Computed values

* Ni<sub>6</sub>GaGe (#123), superlattice with 1/1 periodicity: GGA-PBE largest spin moment on one atom 0.203 μB
* Pb<sub>4</sub>GeCSn<sub>2</sub> (#156), superlattice with 1/1 periodicity: rSCAN (remark: doubtful: it includes the strain energy of another functional's geometry) energy of formation 0.61 eV/atom
* Li<sub>2</sub>SrTaNbO<sub>7</sub> (#107), superlattice with 1/1 periodicity: GGA-PBE volume 12.1 Å³/atom
* CsCl-type LiAg (#221): r²SCAN bulk modulus 46 GPa